{"formula": "Ba4OS3", "sg": "P-43m, No. 215", "xc": "AM05", "polycrystalline transverse sound velocity [km s⁻¹]": 1.107, "Debye temperature derived from elastic moduli [K]": 112.1}
{"formula": "NpSi", "sg": "Cmcm, No. 63", "case": "(001) surface plane, 17.0 Å film", "xc": "HSE06 hybrid DFT", "WF [eV]": 4.0}